First-principles data

Crystal & System & Method & Remark & Result \\
\hline
an O vacancy with added N near the interface of amorphous Al2O3 on amorphous In3GaZn2O8 & 2.6 Å into the amorphous In3GaZn2O8 from interface 1 & r2SCAN meta-GGA & one site in one model; not checked against measurements & energy gain on capture of a free N atom (positive if bound) without change of the charge state +1 2.63 eV; energy gain on capture of a free N atom (positive if bound) without change of the charge state 0 3.75 eV \\
the reaction CH3C(C)CHC(CH3)CHO* + O* → CH3C(C)CC(CH3)CHO* + OH* on Ru(10-11) & - & harmonic transition-state theory on RPBE//rev-vdW-DF2 & - & log10 k$_{fwd}$ (s⁻¹ per site, unit coverages) at 200 °C -3.1; log10 k$_{fwd}$ (s⁻¹ per site, unit coverages) at 300 °C 0.0; log10 k$_{fwd}$ (s⁻¹ per site, unit coverages) at 400 °C 2.1; log10 of the reverse rate coefficient in s⁻¹ per surface site at 300 °C, for unit coverages of the reacting species 2.3 \\
the aqueous cleavage of the P-O bond of PO(OH)2-OPO(OH)2 (a cluster model of phosphosilicate glass) by acid hydrolysis with H3O⁺ & 3 further explicit waters, etchant at 1 mol/L, associative path & ωB97M-V/SMD//B3LYP-D4 & this method missed its lab check; probably too high, as the hydronium must stay beside the bond & reactant-complex free energy at 25 °C, referenced to the free reactants -6.6 kJ mol⁻¹; ΔG(INT) vs. separated reactants (adduct, 25 °C) 73.2 kJ mol⁻¹; ΔG‡ of TS2 (P–O scission with 3 H transfers, 25 °C) measured from the separated reactants 75.7 kJ mol⁻¹; ΔG$_{PC}$ relative to isolated reactants (T = 25 °C) -20.5 kJ mol⁻¹ \\
clean Mo(110) surface after uptake of 3.6 N atoms/nm² & 0.84 nm² cell & RPBE//r2SCAN+rVV10 & r2SCAN+rVV10 missed its lab check on level shifts & WF 4.77 eV; work function change relative to the unmodified surface 0.38 eV \\